1. chalcopyrite CuGaTe2 in I-42d, #122, temperature: 300, doping: 20: a relaxation time of 10 fs in r2SCAN with spin-orbit coupling peak power factor with electrons at 300 K for 10 fs 8.7 μW/(cm K²), peak power factor with holes at 300 K for 10 fs 5.0 μW/(cm K²)